According to ωB97X-D3(BJ), the reactant complex of the gas-phase ligand exchange IrCl3 + SiH2I2 → IrCl2I + SiH2ClI (triplet) has a net spin population on the first reactant fragment of 1.71.